Simulation summary

wurtzite GaN (P63mc), Fe on Ga's site, neutral, 5 unpaired electrons, 1e20 defects/cm³ by HSE06 (partly with r²SCAN force constants) + T-matrix and Boltzmann transport (remark: the same calculation in r2SCAN missed its lab check; leaves out scattering by the defect's spin or reorientation) => ⟨τph-def⁻¹⟩ at 1 THz (IFC perturbation only) 0.0099 ns⁻¹, ⟨τph-def⁻¹⟩ at 1.5 THz (IFC perturbation only) 0.048 ns⁻¹, ⟨τph-def⁻¹⟩ at 2 THz (IFC perturbation only) 0.14 ns⁻¹, ⟨τph-def⁻¹⟩ at 3 THz (IFC perturbation only) 0.58 ns⁻¹, ⟨τph-def⁻¹⟩ at 4 THz (IFC perturbation only) 1.9 ns⁻¹, ⟨τph-def⁻¹⟩ at 6 THz (IFC perturbation only) 3.4 ns⁻¹
wet-etch reaction in which aqueous HF2⁻ breaks the Si-Si bond of silicon modeled as a SiH2(OH)-SiH3 cluster, 1 M etchant, 3 more waters treated explicitly, associative channel, distinct from the lowest-lying path found by DLPNO-CCSD(T)/CBS//B3LYP-D4 plus ωB97M-V/SMD solvation (remark: this method missed its lab check) => ΔG‡(25 °C, largest rise from reactants or any earlier minimum) 73.1 kJ mol⁻¹
TiBr4 + SiCl4 → TiBr3Cl + SiBrCl3 ligand-exchange transition state in the gas phase, on the singlet potential energy surface by ωB97X-D3(BJ) => distance between the Ti and Br atoms of the bond being broken 2.53 angstrom, Mayer bond order of the scissile titanium–bromine bond 0.71, distance between the Si and Cl atoms of the bond being broken 2.28 angstrom, Mayer bond order of the scissile silicon–chlorine bond 0.72, incipient Ti–Cl bond distance 2.44 angstrom, Mayer bond order of the developing titanium–chlorine bond 0.63
amorphous SiO2 surface with OH at an areal density of 4.1 nm⁻², N atom (in C7H18NSi, which has no bond to the surface; bonded to H, 2 C and Si; donating an H bond to O) of reacted trimethyl(pyrrolidino)silane (turned into C7H18NSi (with H from the slab, with no bond to the surface)), at a coverage of 0.69/nm² by r²SCAN ΔSCF on r²SCAN+rVV10 geometries (remark: its lab check passed, but had no case like this; one small patch, and a learned potential made the glass; the surface is metastable, as it has a lower form; other products may be lower) => N 1s core-electron binding energy (CEBE) from the adsorbate-free substrate's vacuum level on a scale anchored to one measured line 405.75 eV
reactant complex of the gas-phase reaction HfCp2Cl2 + SiH3NHSiH3 → Hf(N(SiH3)2)CpCl2 + CpH, singlet; second reactant: a molecular model of an imide bridge; surface modeled: silicon nitride by PW6B95-D3(BJ)//ωB97X-D3(BJ) (remark: not checked against measurements) => ΔH_298 with respect to the isolated reactants -31.7 kJ mol⁻¹
gas-phase dissociation MoO2(OiPr)⁻ → MoO(OiPr)⁻ + O by ωB97M-V//ωB97X-D3(BJ) (remark: not checked against measurements) => dissociation energy at 0 K 7.05 eV
Zn at the coincidence-site-lattice (CSL) interface of Cu(111) and trigonal Ta2N(0001) with Ta termination, 1 solute per 0.72 nm², 13:9 surface unit cell match, twist angle 13.9°, Ta2N strain -1.2% and -1.2% by RPBE (remark: the same calculation in r2SCAN missed its lab check; an idealized interface, with no sites tried inside the Ta2N; the conductor would break within itself first) => ΔW_sep per solute atom (Rice-Wang), solute on the Ta2N fracture surface, negative for embrittlement -0.06 eV
Bi_5 cluster on the clean α-Al2O3(0001) surface, most stable configuration found, no reaction with the surface by rev-vdW-DF2 (remark: the same calculation in r2SCAN+rVV10 missed its lab check) => island binding energy per atom with respect to well-separated adatoms (> 0 if bound) 1.33 eV, adatom detachment energy (one atom, final state an isolated adatom) 0.93 eV, energy released per atom on forming the adsorbed cluster from free gas-phase atoms (positive if exothermic) 2.43 eV, ΔE of fission into supported clusters of size 3 and 2 0.97 eV